We ran linear response in r²SCAN on ZrBeSi (P6_3/mmc, #194) and found that its total EPC strength is 0.10.
When pyrite-type CuSe2 is calculated with linear response in PBEsol, the total EPC strength is 0.67.
When Zr4CuSi (I422) is calculated with linear response in PBEsol, the total EPC strength is 0.56.
When MgIn2Te3 (Immm) is calculated with linear response in PBEsol, the total EPC strength is 0.44.
We ran linear response in PBEsol on Pd2AgAuH2 (Cmmm, #65) and found that its total EPC strength is 0.50.
We ran linear response in PBEsol on B19 Mg0.5Cd0.5 and found that its total EPC strength is 0.29.
We ran linear response in PBEsol on Zr2Cu2Ga (P4/mbm) and found that its total EPC strength is 0.41.
We ran linear response in PBEsol on Hf4RuPd (P4/mmm) and found that its total EPC strength is 0.42.